Calculated properties

Compound  Case  Theory  Remark  Cd-Te distance (bond to the leaving group) [Å]  Magnitude of the imaginary frequency [cm-1]  Cd-Br distance (forming bond) [Å]  Angle between the forming bond and the bond to the leaving group [degrees]
fourth transition state in the aqueous oxidation of the Cd-Te bond of Cd(OH)(H2O)2-TeH (a cluster model of CdTe) by Br2  3 further explicit waters, etchant at 1 mol/L, multistep oxidation; at this point: Cd-Br forms and Cd-Te breaks  B3LYP-D4/C-PCM  the vibrations don't confirm a saddle  3.677  2  2.718  53